Simulation summary

When Zr on the La site (Zr$_\text{La}$) in LaIrAl$_{3}$ [I4mm] (1-in-5 replacement) is calculated with DFT-PBEsol, the N(E) within ~0.4 eV of E$_{F}$ is 0.572 states/eV per atom.

When S on the O site (S$_\text{O}$) in Ba$_{2}$ScZrO$_{6}$ [Fm-3m] (1-in-18 replacement) is calculated with TM, the N(E) within ~0.4 eV of E$_{F}$ is 0.646 states/eV per atom.

When the neutral Ti vacancy (V$_\text{Ti}$) (8-fold site) in Ti$_{2}$Te$_{3}$ [R-3] (30-atom supercell) is calculated with HISS, the N(E) within ~0.4 eV of E$_{F}$ is 0.438 states/eV per atom.

When Sn on the Mg site (Sn$_\text{Mg}$) in Ba$_{2}$MgGa$_{7}$ [P-4m2] (1-in-4 replacement) is calculated with DFT-HSE06, the N(E) within ~0.4 eV of E$_{F}$ is 0.233 states/eV per atom.

We ran DFT-HSE06 on C on the N site (C$_\text{N}$) in Ti$_{4}$ZnInN$_{2}$ [P-6m2] (1-in-8 replacement) and found that its N(E) within ~0.4 eV of E$_{F}$ is 0.317 states/eV per atom.

We ran HISS on the neutral La vacancy (V$_\text{La}$) in La$_{2}$Pd$_{2}$Cu [Immm] (40-atom supercell) and found that its N(E) within ~0.4 eV of E$_{F}$ is 0.564 states/eV per atom.

We ran MS-B86bl on a neutral Ti vacancy (site 2 of 5) in Ti5V3C4 [Cm] (36-atom cell) and found that its N(E) within ~0.4 eV of E$_{F}$ is 0.743 states/eV per atom.

We ran DFT-HSE06 on Ag on the Pt site (Ag$_\text{Pt}$) in MgPt$_{2}$In [P4/mmm] (1-in-16 replacement) and found that its N(E) within ~0.4 eV of E$_{F}$ is 0.275 states/eV per atom.

We ran DFT-PBEsol on a neutral Zr-on-Te antisite defect (Zr$_\text{Te}$) (next to 2 Ti and 1 Zr) in a sheet of Zr$_{2}$TiTe$_{6}$ (27-atom supercell) and found that its N(E) within ~0.4 eV of E$_{F}$ is 0.608 states/eV per atom.

When the neutral Pd vacancy (V$_\text{Pd}$) in Sc$_{4}$Ru$_{3}$Pd [P4/mmm] (32-atom supercell) is calculated with DFT-PBEsol, the N(E) within ~0.4 eV of E$_{F}$ is 0.612 states/eV per atom.

We ran DFT-r2SCAN on C on the N site (C$_\text{N}$) in Al$_{2}$NAs [P3m1] (1-in-9 replacement) and found that its N(E) within ~0.4 eV of E$_{F}$ is 0.104 states/eV per atom.

We ran r²SCAN-L on a substitutional Be dopant (Be$_\text{Al}$) in aluminium (Al) [I4/mmm] (1-in-36 replacement) and found that its N(E) within ~0.4 eV of E$_{F}$ is 0.359 states/eV per atom.

When Ag on the Au site (Ag$_\text{Au}$) (site 3 of 3) in ordered SrAu$_{2}$Ga$_{1.5}$Al$_{0.5}$ [C222] (1-in-12 replacement) is calculated with DFT-r2SCAN, the N(E) within ~0.4 eV of E$_{F}$ is 0.407 states/eV per atom.

We ran AM05 on Pt on the Au site (Pt$_\text{Au}$) (8-fold site) in Mg$_{4}$Au$_{3}$Bi [R-3m] (with 8.33% platinum) and found that its N(E) within ~0.4 eV of E$_{F}$ is 0.292 states/eV per atom.

We ran HISS on S on the P site (S$_\text{P}$) in rocksalt scandium monophosphide (1-in-27 replacement) and found that its N(E) within ~0.4 eV of E$_{F}$ is 0.075 states/eV per atom.

When ScZrAl [I4mm] is calculated with rMS-RPBEl, the N(E) within ~0.4 eV of E$_{F}$ is 0.791 states/eV per atom.

We ran rVV10 on neutral O at an interstitial site (O$_\text{i}$) in ordered Zr$_{0.2}$Ti$_{0.8}$S$_{2}$ [P-3m1] (45-atom supercell) and found that its N(E) within ~0.4 eV of E$_{F}$ is 0.265 states/eV per atom.

When a neutral Zn-on-Ir antisite defect (Zn$_\text{Ir}$) in YIrZn [Cmcm] (36-atom supercell) is calculated with r²SCAN+SOC, the N(E) within ~0.4 eV of E$_{F}$ is 0.465 states/eV per atom.

We ran optB88-vdW on Al on the Ge site (Al$_\text{Ge}$) in Ca$_{3}$PdGa$_{3}$Ge$_{2}$ [P31m] (1-in-6 replacement) and found that its N(E) within ~0.4 eV of E$_{F}$ is 0.390 states/eV per atom.

When a neutral Ag-on-Sc antisite defect (Ag$_\text{Sc}$) in ScAg$_{2}$Sb [P4/mmm] (32-atom supercell) is calculated with r²SCAN+SOC, the N(E) within ~0.4 eV of E$_{F}$ is 0.342 states/eV per atom.

We ran WC on Ce on the Ti site (Ce$_\text{Ti}$) in NiAs-type titanium monosulphide (1-in-18 replacement) and found that its N(E) within ~0.4 eV of E$_{F}$ is 0.753 states/eV per atom.

When Mg on the Co site (Mg$_\text{Co}$) in Heusler NbCo$_{2}$Al (with 12.5% magnesium) is calculated with MS-B86bl, the N(E) within ~0.4 eV of E$_{F}$ is 0.234 states/eV per atom, the spin polarization near E$_{F}$ is 66.21 %, the total spin magnetic moment of the cell is 6.974 Bohr magnetons and the largest single-site spin moment (m$_{max}$) is 1.303 Bohr magnetons.

When Na on the Zr site (Na$_\text{Zr}$) (site 1 of 2) in Hf$_{2}$Zr$_{2}$NbN$_{5}$ [C2] (1-in-6 replacement) is calculated with rev-vdW-DF2, the N(E) within ~0.4 eV of E$_{F}$ is 0.279 states/eV per atom.

We ran DFT-r2SCAN on the neutral La vacancy (V$_\text{La}$) in LaNiAgSi$_{2}$ [P4/nmm] (30-atom supercell) and found that its N(E) within ~0.4 eV of E$_{F}$ is 0.419 states/eV per atom.

When a neutral Ba self-interstitial (Ba$_\text{i}$) in BaIrZnIn [R3m] (32-atom supercell) is calculated with vdW-DF3-opt2, the N(E) within ~0.4 eV of E$_{F}$ is 0.600 states/eV per atom.

We ran BEEF-vdW on a neutral Ti vacancy (next to 4 Rh and 10 Ti) in Ti2Rh [Cmcm] (36-atom cell) and found that its N(E) within ~0.4 eV of E$_{F}$ is 1.011 states/eV per atom.

We ran r²SCAN+rVV10+SOC on A15 Ta$_{3}$Sn and found that its N(E) within ~0.4 eV of E$_{F}$ is 0.960 states/eV per atom.

When Be substituting for Cu (site 2 of 2) in Cu3SbS4 [Pmn21] (1 in 12) is calculated with WC, the N(E) within ~0.4 eV of E$_{F}$ is 0.397 states/eV per atom.

We ran v2-sregTM on the neutral C vacancy (Vac$_\text{C}$) (site 2 of 2) in V$_{4}$C$_{3}$ [Cmmm] (28-atom supercell) and found that its N(E) within ~0.4 eV of E$_{F}$ is 0.643 states/eV per atom.

We ran DFT (LDA) on Sc$_{3}$Si$_{5}$ [P1] and found that its N(E) within ~0.4 eV of E$_{F}$ is 0.323 states/eV per atom.

When Sn on the Ni site (Sn$_\text{Ni}$) in B20 nickel monosilicide [P2$_{1}$3] (1-in-16 replacement) is calculated with DFT-PBEsol, the N(E) within ~0.4 eV of E$_{F}$ is 0.358 states/eV per atom.

We ran DFT-PBEsol on Zr$_{2}$InSn [P4/mmm] and found that its N(E) within ~0.4 eV of E$_{F}$ is 0.561 states/eV per atom.